Calculated properties

Calculations on ZnBe₂S₃ (space group Pmn2₁) (carriers: holes) with a model fitted to full electron-phonon transport (PBEsol, on bands fitted to HSE06's) yield a maximum p-type power factor (direction-averaged, from a model fitted to full matrix elements) of 8.8 μW/(cm K²).

With a model fitted to full electron-phonon transport (PBEsol, on bands fitted to HSE06's, with spin-orbit coupling), we obtain for CuBSeS (space group Cc) (carriers: holes) a maximum p-type power factor (direction-averaged, from a model fitted to full matrix elements) of 34 μW/(cm K²).